Calculated properties

Q: What does rev-vdW-DF2 give for the reaction Rh(cod)(Cp)* → Rh(cyclo[CCH2CH2CHCHCH2CH2CH])(Cp)* + H* on Rh(211) (cod: 1,5-cyclooctadiene)?
A: The length of the breaking C-H bond in the transition state is 1.56 Å, the magnitude of the imaginary vibrational wavenumber at the saddle point, slab kept rigid is 741 cm^-1, the net Bader charge of the adsorbate at the transition state is -0.15 e and the zero-point energy contribution to the forward activation barrier is -0.11 eV.

Q: What does rev-vdW-DF2 give for the reaction cyclo[C(CHCH3)CHCHCHCH]* → cyclo[C(CHCH2)CHCHCHCH]* + H* on Ru(10-11)?
A: The length of the breaking C-H bond in the transition state is 1.48 Å, the magnitude of the imaginary vibrational wavenumber at the saddle point, slab kept rigid is 881 cm^-1, the net Bader charge of the adsorbate at the transition state is -0.61 e and the zero-point energy contribution to the forward activation barrier is -0.13 eV.

Task: estimate the rev-vdW-DF2 result for CHCOH* dissociation to CCOH* + H* at the (211) surface of iridium.
Answer: length of the breaking C-H bond in the transition state 1.51 Å, magnitude of the imaginary vibrational wavenumber at the saddle point, slab kept rigid 791 cm^-1, net Bader charge of the adsorbate at the transition state -0.40 e and zero-point energy contribution to the forward activation barrier -0.15 eV

Task: estimate the rev-vdW-DF2 result for the surface reaction CH3CC* + O* ⟶ CH2CC* + OH* on the Co(0001) slab.
Answer: length of the breaking C-H bond in the transition state 1.48 Å, H-O separation at the saddle point for the nascent bond 1.17 Å, magnitude of the imaginary vibrational wavenumber at the saddle point, slab kept rigid 1305 cm^-1, net Bader charge of the adsorbate at the transition state -1.40 e and zero-point energy contribution to the forward activation barrier -0.16 eV

Task: estimate the rev-vdW-DF2 result for the reaction CH2CH* + O* → CH2C* + OH* on Cu(111).
Answer: length of the breaking C-H bond in the transition state 1.38 Å, H-O separation at the saddle point for the nascent bond 1.29 Å, magnitude of the imaginary vibrational wavenumber at the saddle point, slab kept rigid 1533 cm^-1, net Bader charge of the adsorbate at the transition state -1.15 e and zero-point energy contribution to the forward activation barrier -0.15 eV

Task: estimate the rev-vdW-DF2 result for the reaction cyclo[CCCHCH(O)CHCH]* + O* → cyclo[CCCCHCH(O)CH]* + OH* on Mo(110).
Answer: length of the breaking C-H bond in the transition state 1.51 Å, H-O separation at the saddle point for the nascent bond 1.17 Å, magnitude of the imaginary vibrational wavenumber at the saddle point, slab kept rigid 1159 cm^-1, net Bader charge of the adsorbate at the transition state -3.15 e and zero-point energy contribution to the forward activation barrier -0.17 eV

Task: estimate the rev-vdW-DF2 result for the reaction EtCpH* → (EtCp)* + H* on Al/Ni-terminated NiAl(110) (EtCpH: 1-ethylcyclopentadiene).
Answer: length of the breaking C-H bond in the transition state 1.57 Å, magnitude of the imaginary vibrational wavenumber at the saddle point, slab kept rigid 474 cm^-1, net Bader charge of the adsorbate at the transition state -0.39 e and zero-point energy contribution to the forward activation barrier -0.20 eV

Task: estimate the rev-vdW-DF2 result for the surface reaction CH3CH* + O* ⟶ CH2CH* + OH* on the Ni(111) slab.
Answer: length of the breaking C-H bond in the transition state 1.50 Å, H-O separation at the saddle point for the nascent bond 1.34 Å, magnitude of the imaginary vibrational wavenumber at the saddle point, slab kept rigid 1580 cm^-1, net Bader charge of the adsorbate at the transition state -1.06 e and zero-point energy contribution to the forward activation barrier -0.18 eV

Task: estimate the rev-vdW-DF2 result for the reaction CHNH* → CNH* + H* on Si-terminated C49-TiSi2(021) (axes a < c < b).
Answer: length of the breaking C-H bond in the transition state 1.60 Å, magnitude of the imaginary vibrational wavenumber at the saddle point, slab kept rigid 943 cm^-1, net Bader charge of the adsorbate at the transition state -2.04 e and zero-point energy contribution to the forward activation barrier -0.17 eV

Q: What does rev-vdW-DF2 give for the reaction NbH3Cp2* → NbH3(cyclo[CCHCHCHCH])(Cp)* + H* on Si-terminated NbSi2(10-12) (remark: the barrier may be far too high, as the path may not begin at the reactant's lowest pose)?
A: The length of the breaking C-H bond in the transition state is 1.44 Å, the magnitude of the imaginary vibrational wavenumber at the saddle point, slab kept rigid is 801 cm^-1, the net Bader charge of the adsorbate at the transition state is -1.28 e and the zero-point energy contribution to the forward activation barrier is -0.20 eV.

Q: What does rev-vdW-DF2 give for the reaction W(Cp)* → W(cyclo[CCHCHCHCH])* + H* on W(110)?
A: The length of the breaking C-H bond in the transition state is 1.55 Å, the magnitude of the imaginary vibrational wavenumber at the saddle point, slab kept rigid is 1014 cm^-1, the net Bader charge of the adsorbate at the transition state is -0.37 e and the zero-point energy contribution to the forward activation barrier is -0.19 eV.

Q: What does rev-vdW-DF2 give for the reaction tmeda* → CH3N(CH3)CH2CHN(CH3)CH3* + H* on Ni-terminated δ-Ni2Si(100) (axes b < a < c) (tmeda: tetramethylethylenediamine)?
A: The length of the breaking C-H bond in the transition state is 1.54 Å, the magnitude of the imaginary vibrational wavenumber at the saddle point, slab kept rigid is 838 cm^-1, the net Bader charge of the adsorbate at the transition state is 0.13 e and the zero-point energy contribution to the forward activation barrier is -0.21 eV.

Task: estimate the rev-vdW-DF2 result for the reaction Ir(acac)(CO)2* → Ir(CH3C(O)CHC(CH2)O)(CO)2* + H* on Al/Ir-terminated IrAl(110) (acac: acetylacetonate).
Answer: length of the breaking C-H bond in the transition state 1.51 Å, magnitude of the imaginary vibrational wavenumber at the saddle point, slab kept rigid 676 cm^-1, net Bader charge of the adsorbate at the transition state -1.22 e and zero-point energy contribution to the forward activation barrier -0.20 eV

Task: estimate the rev-vdW-DF2 result for cyclo[CH2CH2CH2CH2CH2]* → cyclo[CH2CH2CH2CH2CH]* + H* on Al-terminated θ-CuAl2(001).
Answer: length of the breaking C-H bond in the transition state 1.51 Å, magnitude of the imaginary vibrational wavenumber at the saddle point, slab kept rigid 1264 cm^-1, net Bader charge of the adsorbate at the transition state -0.92 e and zero-point energy contribution to the forward activation barrier -0.16 eV

Task: estimate the rev-vdW-DF2 result for dissociation of adsorbed CH3C(CH2)NH2 into CH3C(CH)NH2* and H* on Si-terminated CoSi2(111).
Answer: length of the breaking C-H bond in the transition state 1.57 Å, magnitude of the imaginary vibrational wavenumber at the saddle point, slab kept rigid 750 cm^-1, net Bader charge of the adsorbate at the transition state -0.32 e and zero-point energy contribution to the forward activation barrier -0.16 eV